DFT results

formula; case; method; remark; result
surface reaction CHNH_ads → HCN_ads + H_ads on single-crystal Mo(111); -; harmonic transition-state theory on RPBE//rev-vdW-DF2; -; "log10 of the forward rate coefficient in s⁻¹ at 200 °C 4.4; log10 of the forward rate coefficient in s⁻¹ at 300 °C 5.9; log10 of the forward rate coefficient in s⁻¹ at 400 °C 7.0; log10 of the backward rate constant in site⁻¹ s⁻¹ at 300 °C and unit coverages -0.9"
reaction CH3CH* + O* → CH3C* + OH* on the Ru(10-11) surface; -; harmonic transition-state theory on optB88-vdW//rev-vdW-DF2; the same calculation in rev-vdW-DF2 missed its lab check on barriers; "log10 of the forward rate constant in s⁻¹ at 200 °C, per site at unit coverages 4.2; log10 of the forward rate constant in s⁻¹ at 300 °C, per site at unit coverages 5.9; log10 of the forward rate constant in s⁻¹ at 400 °C, per site at unit coverages 7.1; log10 of the backward rate constant in site⁻¹ s⁻¹ at 300 °C and unit coverages 2.8"
reaction Cu(hfac)(vtms)* → Cu(vtms)* + hfac* on Al-terminated θ-CuAl2(001) precovered with 21.9 Cu per nm²; 1.83 nm² cell, hfac: hexafluoroacetylacetonate, vtms: vinyltrimethylsilane, SiC5H12; harmonic transition-state theory on rev-vdW-DF2; "this method missed its lab check on clean surfaces' barriers; the surface itself rearranges; the layer rearranges into a lower form than its reference; it may split as it lands; the saddle has no imaginary mode on a rigid slab; counts from the reactant's rearranged layer; the layer is metastable; may be too fast, as any rise to the separated fragments isn't counted"; "log10 of the forward rate coefficient in s⁻¹ at 200 °C 11.4; log10 of the forward rate coefficient in s⁻¹ at 300 °C 11.6; log10 of the forward rate coefficient in s⁻¹ at 400 °C 11.7"
reaction SiCl2* → SiCl* + Cl* on Si-terminated ZrSi2(021) (axes c < a < b); -; harmonic transition-state theory on optB88-vdW//rev-vdW-DF2; "the same calculation in rev-vdW-DF2 missed its lab check on barriers; the saddle is mainly another motion than the bond's breaking"; "log10 of the forward rate coefficient in s⁻¹ at 200 °C 9.5; log10 of the forward rate coefficient in s⁻¹ at 300 °C 10.0; log10 of the forward rate coefficient in s⁻¹ at 400 °C 10.3; log10 of the backward rate constant in site⁻¹ s⁻¹ at 300 °C and unit coverages 3.4; log10 of the reactive sticking coefficient at 300 °C 0.0"
C2H4* → 2 CH2* on Ir(111); -; harmonic transition-state theory on optB88-vdW//rev-vdW-DF2; the same calculation in rev-vdW-DF2 missed its lab check on barriers; "log10 of the forward rate coefficient in s⁻¹ at 200 °C -2.4; log10 of the forward rate coefficient in s⁻¹ at 300 °C 0.4; log10 of the forward rate coefficient in s⁻¹ at 400 °C 2.3; log10 of the backward rate constant in site⁻¹ s⁻¹ at 300 °C and unit coverages 2.9; log10 of the reactive sticking coefficient at 300 °C -5.1"
breakdown of Si(CH3)2 already adsorbed on cobalt (0001) into SiCH3* and CH3*; -; harmonic transition-state theory on r2SCAN+rVV10//rev-vdW-DF2; the same calculation in rev-vdW-DF2 missed its lab check on barriers; "log10 of the forward rate coefficient in s⁻¹ at 200 °C 5.6; log10 of the forward rate coefficient in s⁻¹ at 300 °C 6.8; log10 of the forward rate coefficient in s⁻¹ at 400 °C 7.6; log10 of the backward rate constant in site⁻¹ s⁻¹ at 300 °C and unit coverages 6.3"
decomposition of Si2H6* into SiH3SiH2* and H* over Si-terminated C54 TiSi2(111) with CH3CH(CH3)O preadsorbed at 4.4 × 10¹⁴ cm⁻²; lateral cell area: 1.36 nm²; harmonic transition-state theory on RPBE//rev-vdW-DF2; "the surface itself rearranges; the layer rearranges into a lower form than its reference; an adsorbed state may be short-lived; the layer has a lower arrangement that the search missed; counts from the reactant's rearranged layer; the top may be too high, as its layer is in a higher form than the reactant's; the search may have missed a lower arrangement of the layer; the barrier may be far too high, as the top wasn't joined to the reactant; no saddle, as the path falls straight to the products; further bonds break past the saddle; the reactant is unbound in this method, so this means little"; "log10 of the forward rate coefficient in s⁻¹ at 200 °C -9.5; log10 of the forward rate coefficient in s⁻¹ at 300 °C -6.3; log10 of the forward rate coefficient in s⁻¹ at 400 °C -4.1"
cyclo[C(CHCH2)CHCHCHCH]* + * → cyclo[C(CHCH)CHCHCHCH]* + H* over Rh(211); -; harmonic transition-state theory on rev-vdW-DF2; this method missed its lab check on barriers; "log10 of the forward rate coefficient in s⁻¹ at 200 °C 6.3; log10 of the forward rate coefficient in s⁻¹ at 300 °C 7.5; log10 of the forward rate coefficient in s⁻¹ at 400 °C 8.3; log10 of the backward rate constant in site⁻¹ s⁻¹ at 300 °C and unit coverages 8.6"
reaction Mo(N(CH3)2)* → Mo(CH3NCH2)* + H* on Si-terminated Mo3Si(110); -; harmonic transition-state theory on rev-vdW-DF2; "this method missed its lab check on barriers; the barrier may be too low, as DFT didn't follow the whole path"; "log10 of the forward rate coefficient in s⁻¹ at 200 °C 6.3; log10 of the forward rate coefficient in s⁻¹ at 300 °C 7.6; log10 of the forward rate coefficient in s⁻¹ at 400 °C 8.6; log10 of the backward rate constant in site⁻¹ s⁻¹ at 300 °C and unit coverages 10.3"
Al(CH3)2Cl2* + Rh(CO)2* → Rh(CH3)(CO)2* + Al(CH3)Cl2* on RhAl(110) (Al/Rh termination); -; harmonic transition-state theory on RPBE//rev-vdW-DF2; "the saddle is only one stage's, and another may be higher; DFT didn't follow the whole path; the saddle is mainly another motion than the bond's breaking"; "log10 of the forward rate constant in s⁻¹ at 200 °C, per site at unit coverages 0.8; log10 of the forward rate constant in s⁻¹ at 300 °C, per site at unit coverages 2.5; log10 of the forward rate constant in s⁻¹ at 400 °C, per site at unit coverages 3.8; log10 of the backward rate constant in site⁻¹ s⁻¹ at 300 °C and unit coverages 3.2"
the reaction CH3C(N)NC(CH2)CH2O* → CH3C(N)NC(CH2)CHO* + H* on Cu(111); -; harmonic transition-state theory on rev-vdW-DF2; this method missed its lab check on barriers; "log10 of the forward rate coefficient in s⁻¹ at 200 °C 5.7; log10 of the forward rate coefficient in s⁻¹ at 300 °C 7.1; log10 of the forward rate coefficient in s⁻¹ at 400 °C 8.0; log10 of the backward rate constant in site⁻¹ s⁻¹ at 300 °C and unit coverages 9.2"
SiCl3I_ads → SiCl2I_ads + Cl_ads step on the Ru/Si-terminated surface of CsCl-type RuSi(110); -; harmonic transition-state theory on r2SCAN+rVV10//rev-vdW-DF2; "the same calculation in rev-vdW-DF2 missed its lab check on barriers; only an estimate, as no saddle converged"; "log10 of the forward rate coefficient in s⁻¹ at 200 °C 9.7; log10 of the forward rate coefficient in s⁻¹ at 300 °C 10.3; log10 of the forward rate coefficient in s⁻¹ at 400 °C 10.7; log10 of the backward rate constant in site⁻¹ s⁻¹ at 300 °C and unit coverages 0.0; log10 of the reactive sticking coefficient at 300 °C -0.1"
the reaction AlHI2* → AlI2* + H* on Al-terminated Al3Ti(110); -; harmonic transition-state theory on r2SCAN+rVV10//rev-vdW-DF2; the same calculation in rev-vdW-DF2 missed its lab check on barriers; "log10 of the forward rate coefficient in s⁻¹ at 200 °C 9.1; log10 of the forward rate coefficient in s⁻¹ at 300 °C 9.9; log10 of the forward rate coefficient in s⁻¹ at 400 °C 10.5; log10 of the backward rate constant in site⁻¹ s⁻¹ at 300 °C and unit coverages 10.0; log10 of the reactive sticking coefficient at 300 °C 0.0"
dissociation of adsorbed CH3CH into adsorbed CH2CH and H on Mo/Si-terminated tetragonal MoSi2(110); -; harmonic transition-state theory on rev-vdW-DF2; this method missed its lab check on barriers; "log10 of the forward rate coefficient in s⁻¹ at 200 °C 7.3; log10 of the forward rate coefficient in s⁻¹ at 300 °C 8.2; log10 of the forward rate coefficient in s⁻¹ at 400 °C 8.9; log10 of the backward rate constant in site⁻¹ s⁻¹ at 300 °C and unit coverages 8.7"
dissociation of adsorbed CH into adsorbed C and H atoms on the Al/Sc-terminated Al3Sc(111) surface; -; harmonic transition-state theory on optB88-vdW//rev-vdW-DF2; the same calculation in rev-vdW-DF2 missed its lab check on barriers; "log10 of the forward rate coefficient in s⁻¹ at 200 °C -0.9; log10 of the forward rate coefficient in s⁻¹ at 300 °C 1.5; log10 of the forward rate coefficient in s⁻¹ at 400 °C 3.3"
BF_ads → B_ads + F_ads on the (110) surface of tungsten; -; harmonic transition-state theory on optB88-vdW//rev-vdW-DF2; the same calculation in rev-vdW-DF2 missed its lab check on barriers; "log10 of the forward rate coefficient in s⁻¹ at 200 °C -1.9; log10 of the forward rate coefficient in s⁻¹ at 300 °C 0.6; log10 of the forward rate coefficient in s⁻¹ at 400 °C 2.3; log10 of the backward rate constant in site⁻¹ s⁻¹ at 300 °C and unit coverages 4.5"
*SiHBr → *SiH + *Br on NbSi2(10-12) (Si-terminated); -; harmonic transition-state theory on optB88-vdW//rev-vdW-DF2; "the same calculation in rev-vdW-DF2 missed its lab check on barriers; an earlier saddle may be higher"; "log10 of the forward rate coefficient in s⁻¹ at 200 °C 8.7; log10 of the forward rate coefficient in s⁻¹ at 300 °C 9.4; log10 of the forward rate coefficient in s⁻¹ at 400 °C 9.9; log10 of the backward rate constant in site⁻¹ s⁻¹ at 300 °C and unit coverages 4.3"
reaction Ti(N(CH3)2)2Cl* + Al(CH3)3Cl* → Ti(N(CH3)2)2(CH3)Cl* + Al(CH3)2Cl* on Al-terminated γ-TiAl(110); -; harmonic transition-state theory on rev-vdW-DF2; "this method missed its lab check on barriers; a lower minimum lies just before the saddle; only an estimate, as no saddle converged"; "log10 of the forward rate constant in s⁻¹ at 200 °C, per site at unit coverages -3.3; log10 of the forward rate constant in s⁻¹ at 300 °C, per site at unit coverages -0.6; log10 of the forward rate constant in s⁻¹ at 400 °C, per site at unit coverages 1.3"
the reaction N2O* → N2* + O* on Ni(111); -; harmonic transition-state theory on r2SCAN+rVV10//rev-vdW-DF2; the same calculation in rev-vdW-DF2 missed its lab check on barriers; "log10 of the forward rate coefficient in s⁻¹ at 200 °C 12.6; log10 of the forward rate coefficient in s⁻¹ at 300 °C 12.6; log10 of the forward rate coefficient in s⁻¹ at 400 °C 12.6; log10 of the backward rate constant in site⁻¹ s⁻¹ at 300 °C and unit coverages -11.7; log10 of the reactive sticking coefficient at 300 °C 0.0"
the reaction Ni(CH2CHCH2)(Cp)* → Ni(CH2CHCH)(Cp)* + H* on Ni-terminated δ-Ni2Si(100) (axes b < a < c); -; harmonic transition-state theory on r2SCAN+rVV10//rev-vdW-DF2; the same calculation in rev-vdW-DF2 missed its lab check on barriers; "log10 of the forward rate coefficient in s⁻¹ at 200 °C 9.6; log10 of the forward rate coefficient in s⁻¹ at 300 °C 10.1; log10 of the forward rate coefficient in s⁻¹ at 400 °C 10.5; log10 of the backward rate constant in site⁻¹ s⁻¹ at 300 °C and unit coverages 10.1; log10 of the reactive sticking coefficient at 300 °C 0.0"
CH3NCH(ads) → CH2NCH(ads) + H(ads) on NiSi(010) (Ni/Si termination, b < a < c); -; harmonic transition-state theory on r2SCAN+rVV10//rev-vdW-DF2; the same calculation in rev-vdW-DF2 missed its lab check on barriers; "log10 of the forward rate coefficient in s⁻¹ at 200 °C 6.1; log10 of the forward rate coefficient in s⁻¹ at 300 °C 7.1; log10 of the forward rate coefficient in s⁻¹ at 400 °C 7.9; log10 of the backward rate constant in site⁻¹ s⁻¹ at 300 °C and unit coverages 6.3"
*AlH2F → *AlHF + *H on RuAl(100) (Al-terminated); -; harmonic transition-state theory on rev-vdW-DF2; this method missed its lab check on barriers; "log10 of the forward rate coefficient in s⁻¹ at 200 °C 2.6; log10 of the forward rate coefficient in s⁻¹ at 300 °C 4.5; log10 of the forward rate coefficient in s⁻¹ at 400 °C 5.9; log10 of the backward rate constant in site⁻¹ s⁻¹ at 300 °C and unit coverages 8.5; log10 of the reactive sticking coefficient at 300 °C 0.0"
the reaction Rh(CH2CHCH2)(CH2CHCH)* → Rh(CH2CHCH2)* + CH2CHCH* on Si-terminated MnP-type RhSi(011) (axes b < a < c); -; harmonic transition-state theory on rev-vdW-DF2; "this method missed its lab check on barriers; the saddle has no imaginary mode on a rigid slab; the barrier may be too low, as DFT didn't follow the whole path"; "log10 of the forward rate coefficient in s⁻¹ at 200 °C 7.7; log10 of the forward rate coefficient in s⁻¹ at 300 °C 8.7; log10 of the forward rate coefficient in s⁻¹ at 400 °C 9.4; log10 of the backward rate constant in site⁻¹ s⁻¹ at 300 °C and unit coverages 5.7"
reaction Ti(N(CH3)2)* → Ti(CH3NCH2)* + H* on Si/Ti-terminated Ti5Si3(0001); -; harmonic transition-state theory on r2SCAN+rVV10//rev-vdW-DF2; "the same calculation in rev-vdW-DF2 missed its lab check on barriers; run without spin, with rev-vdW-DF2's change with spin added; the program warned about an electronic state"; "log10 of the forward rate coefficient in s⁻¹ at 200 °C 13.0; log10 of the forward rate coefficient in s⁻¹ at 300 °C 13.1; log10 of the forward rate coefficient in s⁻¹ at 400 °C 13.1; log10 of the backward rate constant in site⁻¹ s⁻¹ at 300 °C and unit coverages -2.1"